First-principles data

amorphous SiO2 with 2.1 OSiMe3 and 2.1 OH per nm², etch step (*O)3Si(OSi(CH3)3) + H2O(g) → (*O)2Si(OH)(OSi(CH3)3) + *OH (H2O breaking the Si-O back bond), at the Si that starts bonded to O at 1.59, O at 1.61, O at 1.65 and O at 1.65 Å, whose 1.65 Å bond breaks, 1.45 nm² cell by transition-state theory on HSE06-D3(BJ)//r2SCAN+rVV10 with a ωB97M-V cluster correction (remark: r2SCAN+rVV10 missed its lab check on barriers; one patch of a glass that a learned potential made; one site of one small amorphous model) => log10 of the rate of crossing the barrier in s⁻¹ (from the gas at 1 Torr, per free site, 25 °C) -14.4, log10 of the rate of crossing the barrier in s⁻¹ (from the gas at 1 Torr, per free site, 250 °C) -7.6, log10 of the rate of crossing the barrier in s⁻¹ (from the gas at 1 Torr, per free site, 600 °C) -3.9, log10 of the rate constant of crossing the barrier in s⁻¹ (from the adsorbed state, 25 °C) -9.2, log10 of the rate constant of crossing the barrier in s⁻¹ (from the adsorbed state, 250 °C) -0.6, log10 of the rate constant of crossing the barrier in s⁻¹ (from the adsorbed state, 600 °C) 3.9
germanium (100) surface in the 2×1 reconstruction with one hydrogen atom at each end of every dimer, etch step (*Ge)2(*GeH)Ge(OCH3) + H2O(g) → (*Ge)2Ge(OCH3)(OH) + *GeH2 (H2O breaking the Ge-Ge dimer bond), 1.28 nm² cell by transition-state theory on r2SCAN+rVV10 (remark: this method missed its lab check on barriers) => log10 of the rate of crossing the barrier in s⁻¹ (from the gas at 1 Torr, per free site, 25 °C) -12.1, log10 of the rate of crossing the barrier in s⁻¹ (from the gas at 1 Torr, per free site, 250 °C) -5.7, log10 of the rate of crossing the barrier in s⁻¹ (from the gas at 1 Torr, per free site, 600 °C) -2.1, log10 of the rate constant of crossing the barrier in s⁻¹ (from the adsorbed state, 25 °C) -9.1, log10 of the rate constant of crossing the barrier in s⁻¹ (from the adsorbed state, 250 °C) 0.0, log10 of the rate constant of crossing the barrier in s⁻¹ (from the adsorbed state, 600 °C) 4.8
(2×2) reconstruction of clean InP(111)A, reaction SiH4(g) → SiH3* + H* (dissociative adsorption; SiH3 goes to the P atom and H to the In atom) at two bonded surface atoms (bare In and bare P), 1.80 nm² cell by transition-state theory on rev-vdW-DF2//r2SCAN+rVV10 (remark: r2SCAN+rVV10 missed its lab check on barriers) => log10 of the rate of crossing the barrier in s⁻¹ (from the gas at 1 Torr, per free site, 400 °C) -3.7, log10 of the rate of crossing the barrier in s⁻¹ (from the gas at 1 Torr, per free site, 550 °C) -2.4, log10 of the rate of crossing the barrier in s⁻¹ (from the gas at 1 Torr, per free site, 700 °C) -1.5
β-Si3N4(0001) with 6.0 Si-H and 6.0 NH per nm², etch step (*N)2(*NH)SiH + HCl(g) → (*N)(*NH)SiHCl + *NH (HCl breaking the Si-N back bond (to *N)), 1.50 nm² cell by transition-state theory on rev-vdW-DF2//r2SCAN+rVV10 (remark: r2SCAN+rVV10 missed its lab check on barriers) => log10 of the rate of crossing the barrier in s⁻¹ (from the gas at 1 Torr, per free site, 25 °C) -15.1, log10 of the rate of crossing the barrier in s⁻¹ (from the gas at 1 Torr, per free site, 250 °C) -7.6, log10 of the rate of crossing the barrier in s⁻¹ (from the gas at 1 Torr, per free site, 600 °C) -3.5, log10 of the rate constant of crossing the barrier in s⁻¹ (from the adsorbed state, 25 °C) -10.5, log10 of the rate constant of crossing the barrier in s⁻¹ (from the adsorbed state, 250 °C) -0.9, log10 of the rate constant of crossing the barrier in s⁻¹ (from the adsorbed state, 600 °C) 4.2
hydroxylated monoclinic HfO2(-111), with 2.3 terminal OH and 2.3 bridging OH per nm², reaction Fe(CO)5 → Fe(CO)4* + CO (neutral ligand's displacement), 1.31 nm² cell by transition-state theory on HSE06-D3(BJ)//r2SCAN+rVV10 (remark: not checked against measurements) => log10 of the rate of crossing the barrier in s⁻¹ (from the gas at 1 Torr, per free site, 100 °C) -6.5, log10 of the rate of crossing the barrier in s⁻¹ (from the gas at 1 Torr, per free site, 200 °C) -5.1, log10 of the rate of crossing the barrier in s⁻¹ (from the gas at 1 Torr, per free site, 300 °C) -4.1, log10 of the rate of crossing the barrier in s⁻¹ (from the gas at 1 Torr, per free site, 400 °C) -3.4, log10 of the rate constant of crossing the barrier in s⁻¹ (from the adsorbed state, 100 °C) -5.3, log10 of the rate constant of crossing the barrier in s⁻¹ (from the adsorbed state, 200 °C) -1.4
GaN(0001) with 75% of the surface Ga atoms terminated by OH and 25% by H₂O, etch step *Ga + *OH + HBr(g) → *Ga-Br + H2O(g) (HBr turning OH into H2O), 1.05 nm² cell by transition-state theory on rev-vdW-DF2//r2SCAN+rVV10 (remark: not checked against measurements; a higher saddle may lie on the way; other bonds change too; the polar slab has an unscreened field; the products lie above the transition state; the saddle covers only a later part of the step; the saddle may be that of another motion; the surface is metastable, as it has a lower form) => log10 of the rate of crossing the barrier in s⁻¹ (from the gas at 1 Torr, per free site, 600 °C) 3.4, log10 of the rate constant of crossing the barrier in s⁻¹ (from the start of the path, 25 °C) 7.2, log10 of the rate constant of crossing the barrier in s⁻¹ (from the start of the path, 250 °C) 9.3, log10 of the rate constant of crossing the barrier in s⁻¹ (from the start of the path, 600 °C) 10.5
otherwise H-terminated Si(001)-(2×1) with rebonded SB steps, reaction GeCl4(g) → GeCl3* + Cl* (dissociative adsorption) at the two atoms of the upper terrace's last dimer (bare Si and bare Si), 4.73 nm² cell by transition-state theory on RPBE//r2SCAN+rVV10 (remark: r2SCAN+rVV10 missed its lab check on barriers) => log10 of the rate of crossing the barrier in s⁻¹ (from the gas at 1 Torr, per free site, 400 °C) -2.3, log10 of the rate of crossing the barrier in s⁻¹ (from the gas at 1 Torr, per free site, 600 °C) -1.3, log10 of the rate of crossing the barrier in s⁻¹ (from the gas at 1 Torr, per free site, 800 °C) -0.7, log10 of the rate of crossing the barrier in s⁻¹ (from the gas at 1 Torr, per free site, 1000 °C) -0.2